{"formula": "non-crystalline InGaZnO4 formed by cooling at 3 kelvin per picosecond", "case": "O atom (bonded to 2 In and 3 Zn; to 2 In and 2 Zn without the defect; 2.42 Å from the defect) at an O vacancy (charge +2; the missing O was bonded to 1 In, 1 Ga and 2 Zn; nearest metals Zn at 1.8 Å, Zn at 1.8 Å, Ga at 2.7 Å, In at 3.0 Å and Zn at 3.0 Å)", "xc": "r2SCAN", "remark": "such values missed their lab check; a learned potential made the glass; includes a lasting rearrangement of the glass", "¹⁷O quadrupolar coupling constant C_Q [MHz]": 3.41, "quadrupolar asymmetry parameter η_Q": 0.23}
{"formula": "amorphous SiO2 structure of typical density obtained via bond-switching moves", "case": "reaction Si-O + H2O → Si-OH + H-O of one molecule with one Si-O bond, reaction at the bond whose TS lies lowest of those examined", "xc": "r²SCAN on r²SCAN+rVV10 geometries", "remark": "barely checked against measurements; the glass is a bond-switching model; probably about 0.2 eV too low, to judge by coupled cluster on molecules; the attacked bond doesn't fully break", "activation energy relative to the molecule's lowest-energy state next to the bond [eV]": 0.89}